DFT results

Crystal  Space group  Theory  EFG Vzz (Ga) [×10²¹ V/m²]  EFG asymmetry parameter η at the Ga site  Ga quadrupolar coupling constant CQ (absolute value) [MHz]  Highest Ga NQR frequency [MHz]  EFG Vzz (Ge) [×10²¹ V/m²]  EFG asymmetry parameter η at the Ge site
Ir4Zn2GaGe  P4/mmm  r2SCAN  -0.21  0.00  0.864  0.432  0.26  0.00